DFT results

r²SCAN predicts that Fe on Mo's site in MoC in P-6m2 has a Bader charge of Fe of 0.75 e, a magnetic moment of Fe of 1.54 μB, a relaxation volume of -3.7 Å³, a shortest Fe-C distance of 2.17 Å and a shortest Fe-Mo distance of 2.79 Å.

r²SCAN gives vacancy-assisted Fe migration in RuTi in Pm-3m (replacing titanium, with a titanium-site vacancy as its partner) a Bader charge of Fe (in the lowest state) of 0.48 e, a magnetic moment of Fe (in the lowest state) of 3.40 μB, a relaxation volume (in the lowest state) of -8.5 Å³, a shortest Fe-Ru distance (in the lowest state) of 2.65 Å and a shortest Fe-Ti distance (in the lowest state) of 3.01 Å.